Computed values

| crystal | symmetry | system | theory | remark | CBM depth below vacuum [eV] |
|---|---|---|---|---|---|
| BaAgF5 | #2 | (100) surface plane, thickness t = 8.3 Å | GGA-PBEsol | - | 5.71 |
| K2HgTe2 | C2/m | (010) surface, 7.0 Å film | GGA-PBEsol | - | 3.01 |
| Ca2LuSbO6 | #148 | (11-20) surface plane, thickness t = 5.7 Å | r²SCAN | - | 2.93 |
| CaMgGe | Pnma | (001) surface, 4.1 Å film | GGA-PBEsol | - | 2.32 |
| Mg2CdZn2Se5 | #119 | (100) surface plane, thickness t = 6.2 Å | r²SCAN | - | 3.57 |
| ordered Mg0.25Zn0.75O | #139 | (100) surface plane, thickness t = 6.4 Å | HISS | - | 2.56 |
| SnTe2 | #205 | (110) surface plane, thickness t = 7.9 Å | HSE | doubtful: this k-mesh is coarse for a metal | 4.33 |
| Ga3Al2P4Sb | #44 | (010) surface plane, thickness t = 7.9 Å | HSE | - | 3.96 |
| ordered In2S1.5Se1.5 | #6 | two-dimensional (2D) nanosheet, number of layers: 1 | EV93 | doubtful | 3.88 |
| Sb2OSSe | #12 | two-dimensional (2D) nanosheet, layer count 2 | rVV10 | - | 3.86 |
| P2S3 | #31 | two-dimensional (2D) nanosheet, layer count 3 | HSE12s | - | 3.34 |
| Ca2PtO4 | #55 | (100) surface plane, thickness t = 14.3 Å | HISS+SOC | - | 3.62 |
| TlInSe | - | (100) slab, about 11 Å thick, orientation given in the ordered crystal's axes, with cesium in place of the outermost thallium | GGA-PBEsol | - | 1.93 |
| SrO3 | Aea2 | (100) surface, 11.7 Å film | mBEEF | - | 1.28 |
| PdSeI2 | #2 | (010) surface plane, thickness t = 12.8 Å | HSE | - | 5.74 |
| ordered GeS0.5Se0.5 | #26 | two-dimensional (2D) nanosheet, layer count 2 | PBE0@PBE | doubtful | 2.97 |
| SrAgTaS4 | #11 | (001) surface plane, thickness t = 7.7 Å | HISS+SOC | - | 3.13 |
| Cs2NbSeCl5 | #107 | (100) surface plane, thickness t = 10.9 Å | r²SCAN | - | 4.62 |
| ZrS2Br2 | - | Cl_{Br} center in a sheet, 6.25% Cl-doped | GGA-PBEsol | doubtful: the result may have an error that comes from the set-up or the analysis | 4.59 |
| MgCd2HgTe4 | - | (11-20) slab, roughly 9 Å in thickness, outermost Te sites occupied by S | HSEsol | - | 4.28 |
| perovskite-type CdGeO3 | - | (100) surface plane, thickness t = 10.6 Å | GGA-PBEsol | - | 5.03 |
| Bi2Sb2S3Te3 | #6 | two-dimensional (2D) nanosheet, number of layers: 1 | DFT-LDA | - | 4.81 |
| AuGaSe2 | #121 | (101) surface plane, thickness t = 15.4 Å | HISS | - | 4.21 |
| CdHg3ZnSe5 | #44 | (100) surface plane, thickness t = 8.5 Å | SG4 | - | 4.46 |